Computed values

According to LDA, CInN3Zr3 (P4/mmm, #123) (remark: doubtful: it includes the strain energy of another functional's geometry) has an energy relative to the composition-weighted average of In4CN3 and Zr4CN3 in their Pm-3m forms of 82.31 meV atom⁻¹.

According to PBEsol, CIn2N3Zr2 (P4/mmm, #123) (remark: doubtful: the cell and its end members may not have kept one structure) has an energy relative to the composition-weighted average of In4CN3 and Zr4CN3 in their Pm-3m forms of 103.0 meV atom⁻¹.